Computed values

r²SCAN+rVV10 run on bilayer of H-WSeTe (Te-W-Se from the bottom) on H-WSeTe (Se-W-Te from the bottom) with its upper layer shifted 7/12 of the cell's long diagonal from AbA AcA stacking, sites lettered from the bottom, anions in capitals, AbA BaB is at 1/3 (remark: not checked against measurements) finished: relative energy with respect to AbA BaB stacking = 43.26 meV per unit cell, distance from the top atomic plane of the lower layer to the bottom atomic plane of the upper layer = 3.864 angstrom
rev-vdW-DF2 run on bilayer of H-MoSeTe (Te-Mo-Se from the bottom) on H-MoSeTe (Se-Mo-Te from the bottom) in AbA AcA stacking, stacking sequence read from the bottom up, capital letters denote anions (remark: not checked against measurements; sensitive to the choice of valence shells) finished: relative energy with respect to AbA BaB stacking = 91.49 meV per unit cell, distance from the top atomic plane of the lower layer to the bottom atomic plane of the upper layer = 4.140 angstrom